[r²SCAN+rVV10] As2 Ir2 Na1 (I4/mmm): calculated bandgap energy = 0.00 eV